Simulation summary

PET-OMat-S (machine-learned potential) gives tetragonal Ge3 Mg1 Ni4 Y2 in P-4m2 a formation energy from the elements of -0.61 eV per atom.